When the gas-phase reaction Nb(NEtMe)5 → Nb(NEtMe)4 + NEtMe is calculated with a collision-limit estimate on ωB97M-V//PBE0-D3(BJ) (remark: not checked against measurements), the log10 of an upper bound on the high-pressure rate constant in s⁻¹ (200 °C) is 0.0, the log10 of an upper bound on the high-pressure rate constant in s⁻¹ (300 °C) is 3.8 and the log10 of an upper bound on the high-pressure rate constant in s⁻¹ (400 °C) is 6.4.
When interstitial Cl (Cl<sub>i</sub>) diffusion in 3C-SiC (path: the lowest for long-range travel, charge +1) is calculated with HSE06 (remark: not checked against measurements), the migration barrier is 1.79 eV.